DFT results

According to r2SCAN, Rh₅Fe in Cmmm (remark: metallic, and in good metals electrons carry most of the heat) has a bulk-to-shear modulus ratio of 1.91, a longitudinal sound velocity of 6.09 km s⁻¹, a transverse acoustic velocity of 3.38 km s⁻¹, an average elastic wave velocity vm of 3.77 km s⁻¹, a ΘD of 471 K and a theoretical minimum κL of 1.3 W m⁻¹ K⁻¹.
At the r2SCAN level, Ni₄Ca₂SiP₃ in P4mm (remark: metallic, and in good metals electrons carry most of the heat) shows a bulk-to-shear modulus ratio of 1.60, a longitudinal sound velocity of 6.67 km s⁻¹, a transverse acoustic velocity of 3.90 km s⁻¹, an average elastic wave velocity vm of 4.32 km s⁻¹, a ΘD of 530 K and a theoretical minimum κL of 1.4 W m⁻¹ K⁻¹.
According to r2SCAN+U, CoCuF₅ in C2/c has a bulk-to-shear modulus ratio of 1.37, a longitudinal sound velocity of 4.16 km s⁻¹, a transverse acoustic velocity of 2.53 km s⁻¹, an average elastic wave velocity vm of 2.80 km s⁻¹, a ΘD of 359 K and a theoretical minimum κL of 0.95 W m⁻¹ K⁻¹.
At the r2SCAN+rVV10 level, BiBa₄AsO in I4mm shows a bulk-to-shear modulus ratio of 1.87, a longitudinal sound velocity of 3.34 km s⁻¹, a transverse acoustic velocity of 1.86 km s⁻¹, an average elastic wave velocity vm of 2.08 km s⁻¹, a ΘD of 189 K and a theoretical minimum κL of 0.37 W m⁻¹ K⁻¹.
At the r2SCAN+rVV10 level, C7H8CuIN2O in P-1 shows a bulk-to-shear modulus ratio of 2.17, a longitudinal sound velocity of 2.86 km s⁻¹, a transverse acoustic velocity of 1.53 km s⁻¹, an average elastic wave velocity vm of 1.71 km s⁻¹, a ΘD of 231 K and a theoretical minimum κL of 0.68 W m⁻¹ K⁻¹.
According to r2SCAN, CoMn2RuN4 in P1 (remark: metallic, and in good metals electrons carry most of the heat) has a bulk-to-shear modulus ratio of 2.46, a longitudinal sound velocity of 5.35 km s⁻¹, a transverse acoustic velocity of 2.75 km s⁻¹, an average elastic wave velocity vm of 3.08 km s⁻¹, a ΘD of 418 K and a theoretical minimum κL of 1.3 W m⁻¹ K⁻¹.
According to r2SCAN+rVV10, PtPdSr₆ in Amm2 (remark: metallic, and in good metals electrons carry most of the heat) has a bulk-to-shear modulus ratio of 1.82, a longitudinal sound velocity of 2.85 km s⁻¹, a transverse acoustic velocity of 1.61 km s⁻¹, an average elastic wave velocity vm of 1.79 km s⁻¹, a ΘD of 158 K and a theoretical minimum κL of 0.30 W m⁻¹ K⁻¹.
According to r2SCAN+rVV10, C₅H₁₆N₂O₁₁S₂U in P-1 has a bulk-to-shear modulus ratio of 2.25, a longitudinal sound velocity of 4.16 km s⁻¹, a transverse acoustic velocity of 2.20 km s⁻¹, an average elastic wave velocity vm of 2.46 km s⁻¹, a ΘD of 355 K and a theoretical minimum κL of 1.1 W m⁻¹ K⁻¹.
At the r2SCAN+rVV10 level, AuBiBaTe₃ in P2₁/m shows a bulk-to-shear modulus ratio of 1.91, a longitudinal sound velocity of 2.80 km s⁻¹, a transverse acoustic velocity of 1.56 km s⁻¹, an average elastic wave velocity vm of 1.73 km s⁻¹, a ΘD of 159 K and a theoretical minimum κL of 0.31 W m⁻¹ K⁻¹.
At the r2SCAN level, AlCoFe₂ in Pmmm (remark: metallic, and in good metals electrons carry most of the heat) shows a bulk-to-shear modulus ratio of 2.22, a longitudinal sound velocity of 6.10 km s⁻¹, a transverse acoustic velocity of 3.24 km s⁻¹, an average elastic wave velocity vm of 3.62 km s⁻¹, a ΘD of 473 K and a theoretical minimum κL of 1.4 W m⁻¹ K⁻¹.
At the r2SCAN+rVV10 level, Sn₃SrBr₈ in R-3m shows a bulk-to-shear modulus ratio of 2.32, a longitudinal sound velocity of 2.48 km s⁻¹, a transverse acoustic velocity of 1.30 km s⁻¹, an average elastic wave velocity vm of 1.45 km s⁻¹, a ΘD of 133 K and a theoretical minimum κL of 0.27 W m⁻¹ K⁻¹.
At the r2SCAN+rVV10 level, EuPSe3 in P21/c shows a bulk-to-shear modulus ratio of 1.96, a longitudinal sound velocity of 3.33 km s⁻¹, a transverse acoustic velocity of 1.83 km s⁻¹, an average elastic wave velocity vm of 2.04 km s⁻¹, a ΘD of 206 K and a theoretical minimum κL of 0.45 W m⁻¹ K⁻¹.